First-principles data

Zn₄YSr₃ in P4/mmm, (110) face, 5.3 Å film; r²SCAN; work function: 2.76 eV
ZnInGa in C2/m, (001) surface, 11.9 Å film; GGA-PBEsol; work function: 4.11 eV
Mo₅Ta₂ in R3̄m, (101̄1) face, 7.6 Å film; GGA-PBEsol; work function: 4.06 eV
SrCa2Ga2 in I4/mmm, (100) surface, 7.3 Å film; r²SCAN; work function: 2.87 eV
ZrTiMo2C4 in C2/m, (010) surface, 4.6 Å film; LDA; work function: 4.31 eV
MoSc₅N₆ in C2/m, (010) face, 14.0 Å film; HSE12s; work function: 2.45 eV
AlPt₂Y₃Mg₃ in P6̄2m, (101̄0) face, 12.9 Å film; HSE; work function: 3.21 eV
Ta₃Hf₂, (001) slab, about 9 Å thick ({433} on the underlying cubic axes), with Zr for the outermost Hf; r²SCAN; work function: 3.27 eV